Q: What does r²SCAN+rVV10 give for P-3m1 CaZn2P2(10-11) on Fm-3m Xe(111)?
A: The work of separation W_sep is 0.196 J/m², the minimum interfacial distance is 3.59 angstrom and the interface dipole (ID) is 0.383 eV.

Task: estimate the r²SCAN+rVV10 with HSE06 band edges result for a Bi (0001)/Nb2O5 (111) stack.
Answer: n-SBH 0.556 eV